{"compound": "low-density amorphous structure of InGaZnO₄ at 5.24 grams per cubic centimetre", "system": "In atom (bonded to 5 O; 2.71 Å from the defect) at interstitial H (charge -1; as a hydroxyl; nearest metals Zn at 2.5 Å, In at 2.7 Å, In at 2.7 Å, Zn at 3.1 Å and In at 3.3 Å)", "method": "DFT (r2SCAN)", "remark": "such values missed their lab check, which had only other elements; a learned potential made the glass; it may ionize in a larger cell; metals trap two of the electrons, and in HSE06 such forms are almost never as stable as charge +1; includes a lasting rearrangement of the glass; the sign means little, as η is near 1", "¹¹⁵In C_Q [MHz]": -243, "η_Q": 0.95}